First-principles data

triclinic Zn11SiSb9As (space group P1, #1) by HSE06 -> computed lowest direct bandgap 0.62 eV
orthorhombic LaIrO3 (space group Pnma, #62), (101) surface plane by r2SCAN (remark: may be polar) -> E_surf 1.62 J/m^2
chalcopyrite BeSnAs2 by Kwant, on bands from HSE06 with spin-orbit coupling (remark: for an indirect gap, without phonons) -> J_tunnel at 0.3 V reverse bias 1.5 log₁₀ of A/cm²
cubic CaLu3CO3 (space group I4132, #214) by r2SCAN -> D_calc 9.56 g/cm^3, energy relative to the most stable decomposition products 2 meV atom⁻¹, cohesive energy 6.48 eV per atom, total DOS at the Fermi energy 0.21 per eV per atom
Pd12P2H5 (space group Pmm2) by r2SCAN -> compression modulus 170 GPa
monoclinic Os8Al4Ge3Si6 (space group C2/c, #15), (100) surface plane by r2SCAN (remark: may be polar) -> E_surf 2.31 J/m^2
SiSF8 (space group R3) by r²SCAN+rVV10 -> E_f -2.53 eV per atom
hexagonal Cs4Pd (space group P-6m2, #187) by r²SCAN+rVV10 -> D_calc 2.92 g/cm^3, energy relative to the most stable decomposition products 109 meV atom⁻¹, cohesive energy 1.41 eV per atom, total DOS at the Fermi energy 0.73 per eV per atom
In2SnSe3 (space group P-3m1) by r²SCAN+rVV10 -> lowest plasma energy ħω_p over all polarisations 3.78 eV, ratio of the two largest principal plasma energies (smaller/larger) 0.98, flat-surface solar absorptance 47 %, T_vis (daylight, 10 nm thick film) 30 %, localised surface plasmon Q factor (−ε1/ε2) for 633 nm light 0.00, reflectance at 633 nm 34 %
cubic Cs2Ni2W3O12 (space group P213, #198), temperature: 300 by Boltzmann equation in r²SCAN+U -> mean fractional phonon linewidth ⟨Γ/ω⟩ at T = 300 K from r²SCAN+U 6.0 %, fraction of the lattice thermal conductivity from wave-like tunneling at 300 K in r2SCAN with a Hubbard U correction 60 %
tetragonal PtSn2O6 (space group P42/mnm, #136), temperature: 300 by Boltzmann equation in the hybrid HSE06 -> average lattice thermal conductivity at 300 K from the Boltzmann transport equation (HSE06) 41.27 W m-1 K-1, lowest directional lattice thermal conductivity at 300 K from the Boltzmann transport equation with HSE06 34.81 W m-1 K-1, lattice thermal conductivity anisotropy ratio κ_max/κ_min at 300 K (BTE, HSE06) 1.56, mean ratio of phonon linewidth to phonon frequency at 300 K from the Boltzmann equation with HSE06 force constants 0.54 %, wave-like tunneling fraction of κL at 300 K from the Boltzmann transport equation with HSE06 0.79 %
tetragonal MgCoIn2 (space group P42/mnm, #136), (101) surface plane, non-spin-polarized by PBEsol -> E_surf 1.15 J/m^2
NbCoSn (space group F-43m) by HSE06 -> computed lowest direct bandgap 1.68 eV, computed energy gap including spin-orbit interaction 1.41 eV
triclinic Cs3RbTe3S3 (space group P1, #1) by DD-RSH-CAM with spin-orbit coupling -> computed DD-RSH-CAM direct–fundamental gap difference Eg,dir − Eg 0.05 eV
trigonal NiPtPb2 (space group P-3m1, #164), (10-10) surface plane, non-spin-polarized by r2SCAN -> E_surf 0.83 J/m^2
monoclinic BaMnAlF7 (space group C2/c, #15) by r²SCAN+U -> compression modulus 74 GPa
orthorhombic Na2MgMnF6 (space group Pca21, #29) by a learned potential, harmonic, on a structure that the potential relaxed and DFT didn't -> lowest Γ-point optical phonon frequency from a machine-learned potential (negative if imaginary) 59 1/cm, ML-potential frequency of the top Gamma-point phonon excluding the LO shift 524 1/cm, phonon ω_min over cell-doubling q (ML potential, < 0 if imaginary) 45 1/cm, largest imaginary phonon frequency from a machine-learning potential (given as negative, 0 if none) 0 1/cm, phonon ω_max (MLIP) 546 1/cm, first moment of the normalised phonon DOS from a machine-learned potential 259 1/cm
rhombohedral KIrTe2 (space group R-3m, #166), carriers: electrons by a thermal average over PBEsol's bands (fitted to HSE06's, with spin-orbit coupling) -> electron conductivity effective mass (HSE06) 0.298 m_e
Cu2ZnSiSe4 (space group I-42m), carriers: electrons by a thermal average over PBEsol's bands (fitted to HSE06's, with spin-orbit coupling) -> electron conductivity effective mass (HSE06) 0.160 m_e
hexagonal Ni2MnSeS2 (space group P63/mmc, #194) by r2SCAN -> D_calc 5.55 g/cm^3, energy relative to the most stable decomposition products 35 meV atom⁻¹, cohesive energy 4.11 eV per atom
Ta2GaC MAX phase (space group P63/mmc, #194), (0001) surface plane by r2SCAN -> E_surf 2.48 J/m^2
monoclinic PbBi2Te4 (space group C2/c, #15), (100) surface plane by r²SCAN+rVV10 -> ionisation energy 4.82 eV
rhombohedral NaPt2S3 (space group R-3m, #166), (0001) surface plane by RPBE (remark: relaxed again to a volume 10% larger than its try's) -> H2O adsorption energy using the revised PBE functional of Hammer, Hansen and Nørskov -0.54 eV
orthorhombic KLiBa2Ag2Te6 (space group Pmmn, #59) by r²SCAN+rVV10, from the optical spectrum -> Drude plasma frequency 4.15 eV